Computed values

Crystal	Space group	Theory	Result
CuSH	P21	r2SCAN+rVV10	conduction-band effective mass at 19° from [10−1] 0.33 m_0; electron effective mass me* along the b direction 0.46 m_0; conduction-band effective mass at 4° from [101] 0.72 m_0
CaIn2F8	C2/m	DFT (r2SCAN)	electron m* at 15° relative to the a–b plane normal 0.70 m_0; effective electron mass m*e (⊥ to that direction) 0.55 m_0
α-cristobalite aluminum orthophosphate	-	DFT (r2SCAN)	me* along c 0.55 m_0; electron effective mass along [100] 0.56 m_0; electron effective mass me* along the b direction 0.56 m_0
yttrium nickel manganite	#12	r2SCAN+U	electron effective mass me* along the b direction 1.6 m_0; conduction-band effective mass at 11° from [10−1] 2.0 m_0; conduction-band effective mass at 24° from [101] 2.6 m_0
YHS	P-6m2	DFT (r2SCAN)	in-plane (ab) electron effective mass 0.26 m_0; me* along c 0.55 m_0
bismuth orthoniobate	#15	DFT (r2SCAN)	me* along c 0.35 m_0; electron effective mass me* along the b direction 0.54 m_0; effective electron mass along a* 24 m_0
Fe(SeO3)2	P21/c	r2SCAN+U	me* (7° from [001]) 2.1 m_0; me* at 7° from the (100) plane normal 2.5 m_0; electron effective mass me* along the b direction 2.7 m_0
RbPuGeS4	#2	r2SCAN+rVV10	conduction-band effective mass at 9° from [1−10] 5.1 m_0; conduction-band effective mass at 8° from [110] 35 m_0